DFT results

With r2SCAN, we obtain for Mg3ZnSi4As8 (P1) an average volume per atom of 23.0 Å³/atom.
Calculations on RuAl2 (Fddd) (+0.5% biaxial strain in the (100) plane) with MACE-MPA-0 (machine-learned potential) yield an average volume per atom of 13.9 Å³/atom.